{"formula": "LiAg7O4", "sg": "R-3m", "xc": "GGA-PBEsol", "orientationally averaged effective hole mass (harmonic average) [m_e]": 0.445}
{"formula": "W2NbCN2", "sg": "P3m1", "xc": "optB88-vdW", "density of states N(E) averaged over approximately EF ± 0.2 eV [states/eV per atom]": 0.340}
{"formula": "La4Y2O9", "sg": "C2/m", "xc": "GGA-PBEsol", "theoretical VBM–CBM gap [eV]": 3.74}
{"formula": "GeSi2N4", "sg": "R3m", "xc": "DFT-LDA", "E_f [eV per atom]": -0.99}
{"formula": "SrTl", "sg": "Pm-3m", "xc": "r²SCAN", "density of states N(E) averaged over approximately EF ± 0.2 eV [states/eV per atom]": 0.523, "Fermi velocity averaged over the Fermi surface [10⁵ m/s]": 8.712}
{"formula": "Co5Pt2Cu", "sg": "P3m1", "case": "+1.5% biaxial strain in the (0001) plane", "xc": "GGA-PBEsol", "net spin moment [μ_B/atom]": 1.11}
{"formula": "PdNi3Ge2Si2", "sg": "Pm", "case": "+3% uniaxial strain along [001]", "xc": "GGA-PBEsol", "cell volume per atom [A^3/atom]": 13.3}
{"formula": "Nb4Al3C6", "sg": "P63/mmc", "xc": "MACE-MPA-0 (machine-learned potential)", "cell volume per atom [A^3/atom]": 11.4}